First-principles data

## Ca4CTeI2 in C2/m, (010) surface, 10.4 Å slab
DFT-PBE results
average nearest-neighbour interatomic distance: 2.693 Å
slab thickness d between the centres of the outermost atoms: 8.838 Å
smallest interatomic separation: 2.196 Å

## 1T-iridium ditelluride, (10-10) surface, 3.4 Å slab
DFT-PBE results
average nearest-neighbour interatomic distance: 2.585 Å
slab thickness d between the centres of the outermost atoms: 1.446 Å
smallest interatomic separation: 2.585 Å